| Crystal | Case | Functional | Remark | Shortest bond length C-H [Å] | Longest bond length C-H [Å] | Bond length C-N [Å] | Height above the adsorbate-free surface's top heavy atom [Å] |
|---|---|---|---|---|---|---|---|
| low-cristobalite SiO2(101) covered with NH2 at an areal density of 4.9 nm⁻² | C atom (in C9H24HfN3; bonded to 3 H and N; one of 3 alike) of the adsorbed product of the step N-H* + Hf(NEtMe)4 → N-Hf(NEtMe)3* + HNEtMe, coverage 0.61 per nm² | r²SCAN+rVV10 | one of several forms of this termination; the surface is metastable, as it has a lower form; the product may have lower forms | 1.09 | 1.10 | 1.44 | 4.2 |